Task: estimate the r²SCAN+rVV10 result for two-layer NaB(OH)4 (remark: this method failed a lab check: normal stiffness).
Answer: interlayer normal stiffness 122.4 GPa/nm